| crystal | case | method | remark | result |
|---|---|---|---|---|
| aqueous oxidation of the Si-B bond of SiH2(OH)-BH3⁻ (a cluster model of boron-doped silicon) by H2O2 with HF | +3 explicit H2O, [preassociated etchant] = 1 M, one-step oxidation | DLPNO-CCSD(T)/CBS//B3LYP-D4 plus ωB97M-V/SMD solvation | this method missed its lab check | Gibbs energy change ΔG for forming the prereaction complex from the separated reactants at 25 °C 15.9 kJ mol⁻¹; GTS − G_reactants (separated reactants) for forming Si-O and B-O, breaking Si-B and O-O and transferring H, at 25 °C 110.4 kJ mol⁻¹; free energy of the product complex with respect to the isolated reactants at 25 °C -483.6 kJ mol⁻¹ |
| the aqueous cleavage of the Si-N bond of Si(NH2)3-N(SiH3)2 (a cluster model of silicon nitride) by water (helped by acetic acid) | 3 further explicit waters, etchant at 1 mol/L, associative path | r2SCAN-D4/SMD//B3LYP-D4 | this method missed its lab check | Gibbs energy change ΔG for forming the prereaction complex from the separated reactants at 25 °C -3.0 kJ mol⁻¹; G_rel of the 1st intermediate (adduct, T = 25 °C, referenced to separated reactants) -6.2 kJ mol⁻¹; relative Gibbs energy of the adduct INT2 (25 °C, separated reactants as zero) -8.7 kJ mol⁻¹; free energy of the third activated complex (H transfer) relative to the sum of the individual reactant free energies at 25 °C -2.5 kJ mol⁻¹; Gibbs free energy of the third intermediate (adduct) relative to the separated reactants at 25 °C -3.6 kJ mol⁻¹; relative Gibbs energy of TS4 (Si-N bond breaking, 25 °C, separated reactants set to zero) 1.0 kJ mol⁻¹ |